Calculated properties

GW (G₀W₀@HSE06) run on CuNCO in P21/m, no. 11, biaxially strained by -1.5% in the (001) plane finished: calculated smallest valence-to-conduction band gap at the same k-point = 4.995 eV
LDA run on Fe7Co in Pmmm (remark: doubtful: it includes the strain energy of another functional's geometry) finished: formation energy from the elements = 0.1 eV/atom
GGA-PBEsol run on Rb4NaLiB2P4 in Cm finished: formation energy from the elements = -0.4 eV/atom
PET-MAD-S 1.6 (machine-learned potential) run on GaIn5N4Sb2 in Pmm2, no. 25 finished: atomic volume = 20 A^3/atom